Computed values

* cubic ZnTe (zinc telluride) (F-43m, #216), fully relaxed (111)[1-10] shear deformation: HSE06 on r2SCAN geometries (remark: on a coarse k-mesh that may miss the band edges) Eg at the highest stress reached with r2SCAN 0.54 eV
* cubic MgO (magnesium oxide) (Fm-3m, #225), brittle cleavage parallel to the (111) crystallographic plane, interlayer spacing 1.21 Å at the cut, O termination on one face and Mg on the other: DFT (r2SCAN) (remark: on a k-mesh that may miss the band edges) calculated bandgap at a rigid opening displacement of 1.4 Å 0.00 eV, calculated bandgap at a rigid opening displacement of 1.9 Å 0.00 eV, calculated bandgap at a rigid opening displacement of 2.6 Å 0.00 eV, calculated bandgap at a rigid opening displacement of 3.6 Å 0.00 eV
* CuI (F-43m), in tension along [111], other stresses relaxed: HSE06 on r2SCAN geometries (remark: on a coarse k-mesh that may miss the band edges) Eg at the highest stress reached with r2SCAN 2.11 eV
* AlP (F-43m), cleavage on the (111) plane, cut between atomic planes 2.37 Å apart, with Al outermost on one side and P on the other: DFT (r2SCAN) (remark: on a k-mesh that may miss the band edges) calculated bandgap at a rigid opening displacement of 1.05 Å 0.76 eV, calculated bandgap at a rigid opening displacement of 1.4 Å 0.38 eV, calculated bandgap at a rigid opening displacement of 1.9 Å 0.20 eV, calculated bandgap at a rigid opening displacement of 2.6 Å 0.18 eV, calculated bandgap at a rigid opening displacement of 3.6 Å 0.06 eV
* cubic GaAs (gallium arsenide) (F-43m, #216), fully relaxed (111)[1-10] shear deformation: HSE06 on r2SCAN geometries (remark: on a coarse k-mesh that may miss the band edges) Eg at the highest stress reached with r2SCAN 0.00 eV
* AlN (P63mc), ordered alloy with Te on 1 of 8 N sites, wurtzite structure, neutral Al8N7Te cell of symmetry P3m1, in tension along [0001], other stresses relaxed: DFT (r2SCAN) (remark: on a k-mesh that may miss the band edges) calculated Eg at a tensile strain of 8.8% (highest filled to lowest empty state, 0 if the impurity supplies carriers) 0.26 eV
* rhombohedral LiTaO3 (lithium tantalate) (R3c, #161), LiNbO3 structure, (11-20) biaxial tension, equal in-plane strains, zero out-of-plane normal stress: HSE06 on r2SCAN geometries (remark: past the first instability in r2SCAN; on a coarse k-mesh that may miss the band edges) Eg at the highest stress reached with r2SCAN 4.59 eV
* ZnSe (F-43m), in shear on (111) along [1-10], other stresses relaxed: DFT (r2SCAN) (remark: on a k-mesh that may miss the band edges) calculated Eg at 17.5% strain in shear 1.48 eV, calculated Eg at 21% strain in shear 1.42 eV, calculated Eg at 24.5% strain in shear 1.38 eV, calculated Eg at 28% strain in shear 1.34 eV, calculated Eg at 31.5% strain in shear 1.30 eV, calculated Eg at 35% strain in shear 1.13 eV